Calculated properties

## Cu5CoSn2 [Pmm2, orthorhombic], at a pressure of 2.5 GPa
DFT (PBEsol) results
density of states at the Fermi level: 0.539 states/eV per atom

## Y2MnIrPb2 [P-4m2, tetragonal], fixed Y2MnCoPb2 cell
DFT (PBEsol) results
density of states at the Fermi level: 1.068 states/eV per atom
spin polarisation near the Fermi level: 18.55 %
largest spin moment on one atom: 3.342 μB

## rutile NbO2 [P42/mnm]
SCAN results
density of states at the Fermi level: 0.491 states/eV per atom

## CoBN2 [P-6m2], on the lattice of FeBN2
rVV10 results
density of states at the Fermi level: 0.387 states/eV per atom
mean Fermi velocity: 5.643 10⁵ m/s